Simulation summary

Calculations on LuCr3B4O12 (R32) with PBE+U yield a formation enthalpy of -2.84 eV/atom.
With GGA-PBEsol, we obtain for CTi3O8 (R3m) a formation enthalpy of -2.46 eV/atom.
Calculations on orthorhombic Fe2CTe (Pmc2_1) with PET-OMat-S (machine-learned potential) yield a formation enthalpy of 0.44 eV/atom.
Calculations on orthorhombic Pd3Cu3Sb2 (Pmm2) with DFT-LDA yield a formation enthalpy of -0.21 eV/atom.
Calculations on hexagonal WMoTe4 (P-6m2) with rev-vdW-DF2 yield a formation enthalpy of -0.12 eV/atom.
With r²SCAN+rVV10, we obtain for Mn3Ni3Ge2 (R-3m) (remark: doubtful: it includes the strain energy of another functional's geometry) a formation enthalpy of -0.09 eV/atom.
Calculations on CaPbHf2O6 (P4/mmm) with GGA-PBEsol yield a formation enthalpy of -2.99 eV/atom.
Calculations on VFeNiGe (F-43m) with optB86b-vdW (remark: doubtful: it includes the strain energy of another functional's geometry) yield a formation enthalpy of -0.21 eV/atom.
Calculations on Li2PdI6 (I4/mmm) with PET-OMat-S (machine-learned potential) yield a formation enthalpy of -0.53 eV/atom.
Calculations on rhombohedral SrSnF4 (R-3m) with GGA-PBE (remark: doubtful: it includes the strain energy of another functional's geometry) yield a formation enthalpy of -3.06 eV/atom.
Calculations on hexagonal NbReS2Se2 (P-6m2) with PET-OMat-S (machine-learned potential) (remark: doubtful: it includes the strain energy of another functional's geometry) yield a formation enthalpy of -0.51 eV/atom.
With GGA-PBEsol, we obtain for tetragonal CaIn2Si2 (P4mm) a formation enthalpy of 0.04 eV/atom.
Calculations on NiCu2 (Fm-3m) with GGA-PBEsol yield a formation enthalpy of 0.50 eV/atom.
With GGA-PBEsol, we obtain for rhombohedral Hf3Si3N8 (R-3m) (remark: doubtful: it includes the strain energy of another functional's geometry) a formation enthalpy of -1.18 eV/atom.
With PET-OMAD-S (machine-learned potential), we obtain for D023-ZrGa3 a formation enthalpy of -0.55 eV/atom.
Calculations on a 2D sheet of Nb2Se3S with GGA-PBE yield a formation enthalpy of -0.91 eV/atom.
With DFT-LDA, we obtain for orthorhombic FeCuBC (Amm2) (remark: not the ground state; doubtful) a formation enthalpy of 0.28 eV/atom.
With GGA-PBE, we obtain for trigonal magnesium germanium nitride (P3m1) a formation enthalpy of -0.37 eV/atom.
Calculations on orthorhombic MnFeCo2Ni4 (Pmm2) with AM05 (remark: doubtful: it includes the strain energy of another functional's geometry) yield a formation enthalpy of -0.03 eV/atom.
With GGA-PBE, we obtain for rhombohedral ScTi4Fe5Sn5 (R3m) a formation enthalpy of -0.10 eV/atom.
Calculations on tetragonal KLaRu2O6 (P4/mmm) with GGA-PBE yield a formation enthalpy of -1.72 eV/atom.
Calculations on trigonal Al2B2N3P (P3m1) with DFT-LDA (remark: doubtful: it includes the strain energy of another functional's geometry) yield a formation enthalpy of -0.89 eV/atom.
Calculations on rhombohedral Hg5S4Se (R3m) with GGA-PBEsol yield a formation enthalpy of -0.17 eV/atom.
Calculations on MgCdPb2O4 (P4mm) with r2SCAN meta-GGA (remark: doubtful: it includes the strain energy of another functional's geometry) yield a formation enthalpy of -1.45 eV/atom.